[RPBE//rev-vdW-DF2] reaction of MoBr₄(g) with 3 SiH₃Cl(g) to give MoSi₂(s), SiBr₄(g), 3 H₂(g) and 3 HCl(g) (remark: this method missed its lab check, putting depositions too far uphill): reaction energy from total electronic energies = -0.94 eV, Gibbs reaction energy at 200 °C, all gases at 1 bar each = -2.30 eV, Gibbs reaction energy at 300 °C, all gases at 1 bar each = -2.55 eV, Gibbs reaction energy at 400 °C, all gases at 1 bar each = -2.81 eV
[RPBE//rev-vdW-DF2] the reaction 9 Cu(acac)2(g) + 22 Al(CH3)3(g) → Cu9Al4(s) + 18 Al(acac)(CH3)2(g) + 30 CH3(g), acac: acetylacetonate (remark: this method missed its lab check, putting depositions too far uphill): reaction energy from total electronic energies = 5.67 eV, Gibbs reaction energy at 200 °C, all gases at 1 bar each = -5.56 eV, Gibbs reaction energy at 300 °C, all gases at 1 bar each = -7.47 eV, Gibbs reaction energy at 400 °C, all gases at 1 bar each = -9.37 eV
[optB88-vdW//rev-vdW-DF2] reaction TiCpCl3(g) + 1/2 H2(g) + 7/2 SiH4(g) → TiSi2(s) + 3/2 SiCl2(g) + 5 CH4(g) (remark: this method missed its lab check, putting depositions too far uphill): reaction energy from total electronic energies = -2.97 eV, Gibbs reaction energy at 200 °C, all gases at 1 bar each = -3.11 eV, Gibbs reaction energy at 300 °C, all gases at 1 bar each = -3.31 eV, Gibbs reaction energy at 400 °C, all gases at 1 bar each = -3.51 eV
[RPBE//rev-vdW-DF2] reaction Ni(CH2CHCH2)Cp(g) + 13 AlH(CH3)2(g) → NiAl3(s) + Al(CH2CHCH2)(CH3)2(g) + AlCp(g) + 8 Al(CH3)3(g) + 13/2 H2(g) (remark: this method missed its lab check, putting depositions too far uphill): reaction energy from total electronic energies = -6.73 eV, Gibbs reaction energy at 200 °C, all gases at 1 bar each = -6.63 eV, Gibbs reaction energy at 300 °C, all gases at 1 bar each = -6.68 eV, Gibbs reaction energy at 400 °C, all gases at 1 bar each = -6.71 eV
[rev-vdW-DF2] reaction Ru(hfac)2(CO)2(g) + 7/2 O2(g) → Ru(s) + 5 CF2O(g) + CO2(g) + 6 CO(g) + 2 HF(g), hfac: hexafluoroacetylacetonate (remark: this method missed its lab check, putting depositions too far uphill): reaction energy from total electronic energies = -7.77 eV, Gibbs reaction energy at 200 °C, all gases at 1 bar each = -15.90 eV, Gibbs reaction energy at 300 °C, all gases at 1 bar each = -17.46 eV, Gibbs reaction energy at 400 °C, all gases at 1 bar each = -19.01 eV
[RPBE//rev-vdW-DF2] reaction Cu(hfac)(vtms)(g) + [Al(N(CH3)2)3]2(g) → CuAl(s) + Al(N(CH3)2)2(hfac)(g) + vtms(g) + 2 HN(CH3)2(g) + 2 CH3NCH2(g), hfac: hexafluoroacetylacetonate, vtms: vinyltrimethylsilane, SiC5H12 (remark: this method missed its lab check, putting depositions too far uphill): reaction energy from total electronic energies = 1.16 eV, Gibbs reaction energy at 200 °C, all gases at 1 bar each = -2.48 eV, Gibbs reaction energy at 300 °C, all gases at 1 bar each = -3.17 eV, Gibbs reaction energy at 400 °C, all gases at 1 bar each = -3.87 eV
[optB88-vdW//rev-vdW-DF2] reaction 3 MoO2Cl2(g) + 4 (CH3)2NNH2(g) → MoN(s) + 2 MoOCl3(g) + 4 HCN(g) + 4 CO(g) + 14 H2(g) + 3/2 N2(g) (remark: this method missed its lab check, putting depositions too far uphill): reaction energy from total electronic energies = 12.37 eV, Gibbs reaction energy at 200 °C, all gases at 1 bar each = -3.21 eV, Gibbs reaction energy at 300 °C, all gases at 1 bar each = -5.74 eV, Gibbs reaction energy at 400 °C, all gases at 1 bar each = -8.31 eV
[r²SCAN+rVV10//rev-vdW-DF2] reaction Rh(Me-amd)(CO)2(g) + O2(g) → Rh(s) + CH3NC(CH3)NCH2(g) + 2 CO2(g) + 1/2 H2(g), Me-amd: N,N'-dimethylacetamidinate (remark: this method missed its lab check, putting depositions too far uphill): reaction energy from total electronic energies = -3.78 eV, Gibbs reaction energy at 200 °C, all gases at 1 bar each = -4.67 eV, Gibbs reaction energy at 300 °C, all gases at 1 bar each = -4.83 eV, Gibbs reaction energy at 400 °C, all gases at 1 bar each = -5.00 eV